Simulation summary

- Sc3CuGa5 (space group P-62m): PET-OMat-S (machine-learned potential) shear modulus (Hill average) 50.66 GPa, Young's modulus (Hill average) 126.8 GPa, elastic constant C11 139.6 GPa, elastic constant C12 61.16 GPa, elastic constant C13 56.69 GPa, elastic constant C33 138.1 GPa
- HfTaAl4 (space group F-43m): PET-MAD-S 1.6 (machine-learned potential) shear modulus (Hill average) 107.7 GPa, Young's modulus (Hill average) 255.2 GPa, elastic constant C11 281.1 GPa, elastic constant C12 61.92 GPa, elastic constant C44 106.5 GPa, Poisson's ratio (Hill average) 0.185
- GaAl2P3 (space group C2221): PBEsol shear modulus (Hill average) 47.99 GPa, Young's modulus (Hill average) 121.5 GPa, Poisson's ratio (Hill average) 0.266, Vickers hardness (empirical estimate) 7.247 GPa, longitudinal speed of sound in a polycrystal 7.144 km/s
- GaIn3As3Sb (space group Cm): PET-OMat-S (machine-learned potential) shear modulus (Hill average) 25.93 GPa, Young's modulus (Hill average) 65.72 GPa, Poisson's ratio (Hill average) 0.267, Vickers hardness (empirical estimate) 3.916 GPa, longitudinal speed of sound in a polycrystal 3.918 km/s, transverse speed of sound in a polycrystal 2.209 km/s
- SrNiAgZn (space group R3m): MACE-MPA-0 (machine-learned potential) shear modulus (Hill average) 21.35 GPa, Young's modulus (Hill average) 55.30 GPa, elastic constant C11 93.35 GPa, elastic constant C12 38.24 GPa, elastic constant C13 21.98 GPa, elastic constant C33 65.22 GPa
- VRh (space group P2/m): PET-OMat-S (machine-learned potential) shear modulus (Hill average) 90.03 GPa, Young's modulus (Hill average) 237.5 GPa, Poisson's ratio (Hill average) 0.319, longitudinal speed of sound in a polycrystal 6.023 km/s, transverse speed of sound in a polycrystal 3.105 km/s, elastic Debye temperature 432.8 K
- CaSiN2 (calcium silicon nitride) (space group I-42d): PET-OMat-S+D3(BJ) (machine-learned potential) shear modulus (Hill average) 71.68 GPa, Young's modulus (Hill average) 183.2 GPa, elastic constant C11 336.6 GPa, elastic constant C12 65.90 GPa, elastic constant C13 112.5 GPa, elastic constant C33 122.6 GPa
- NaCdBi (space group F-43m): MACE-MPA-0 (machine-learned potential) shear modulus (Hill average) 10.02 GPa, Young's modulus (Hill average) 26.64 GPa, elastic constant C11 38.42 GPa, elastic constant C12 19.70 GPa, elastic constant C44 10.49 GPa, Poisson's ratio (Hill average) 0.329
- V4C3 (space group C2/m): PET-MAD-S 1.6 (machine-learned potential) shear modulus (Hill average) 132.1 GPa, Young's modulus (Hill average) 331.5 GPa, energy relative to the Cmmm structure 51.65 meV/atom, Poisson's ratio (Hill average) 0.255, longitudinal speed of sound in a polycrystal 8.333 km/s, transverse speed of sound in a polycrystal 4.782 km/s
- chalcopyrite-type BeSiP2: PET-OMAD-S (machine-learned potential) shear modulus (Hill average) 62.47 GPa, Young's modulus (Hill average) 153.3 GPa, elastic constant C11 151.7 GPa, elastic constant C12 62.21 GPa, elastic constant C13 64.30 GPa, elastic constant C33 156.3 GPa
- SrCaPt2Ge2Si4 (space group Amm2): MACE-MPA-0 (machine-learned potential) shear modulus (Hill average) 33.85 GPa, Young's modulus (Hill average) 90.54 GPa, highest zone-centre vibration of the computed cell 363.2 cm⁻¹, energy of mixing from CaPtGeSi2 and SrPtGeSi2 in the I4mm structure 1.720 meV/atom, Poisson's ratio (Hill average) 0.337, longitudinal speed of sound in a polycrystal 4.525 km/s
- Y2PdAg (space group P4/mmm): PET-OMAD-S (machine-learned potential) shear modulus (Hill average) 29.25 GPa, Young's modulus (Hill average) 78.17 GPa, elastic constant C11 113.5 GPa, elastic constant C12 63.92 GPa, elastic constant C13 63.26 GPa, elastic constant C33 109.0 GPa
- Hf5Ni (space group P4/mmm): MACE-MPA-0 (machine-learned potential) shear modulus (Hill average) 37.74 GPa, Young's modulus (Hill average) 101.5 GPa, elastic constant C11 184.4 GPa, elastic constant C12 65.50 GPa, elastic constant C13 92.02 GPa, elastic constant C33 123.7 GPa
- V3Ag4 (space group P6/mmm): PET-MAD-S 1.6 (machine-learned potential) shear modulus (Hill average) 22.53 GPa, Young's modulus (Hill average) 63.32 GPa, elastic constant C11 171.1 GPa, elastic constant C12 117.0 GPa, elastic constant C13 48.68 GPa, elastic constant C33 234.4 GPa
- ZrTiGe2Sb2 (space group P4mm): PET-MAD-S 1.6 (machine-learned potential) shear modulus (Hill average) 71.29 GPa, Young's modulus (Hill average) 168.7 GPa, elastic constant C11 147.7 GPa, elastic constant C12 61.85 GPa, elastic constant C13 47.29 GPa, elastic constant C33 194.0 GPa
- Ba4CaSe5 (space group R-3m): MACE-MPA-0 (machine-learned potential) shear modulus (Hill average) 23.47 GPa, Young's modulus (Hill average) 59.02 GPa, elastic constant C11 70.02 GPa, elastic constant C12 24.61 GPa, elastic constant C13 27.84 GPa, elastic constant C33 64.42 GPa